perovskite-type rubidium niobate [Amm2]; DFT (r2SCAN); crystal density: 5.45 g cm⁻³; cohesive energy (E_coh): 5.82 eV per atom
Ba2SiP4 [I-42d]; r2SCAN+rVV10; crystal density: 3.93 g cm⁻³; formation energy with respect to competing phases: -24 meV per atom; cohesive energy (E_coh): 4.32 eV per atom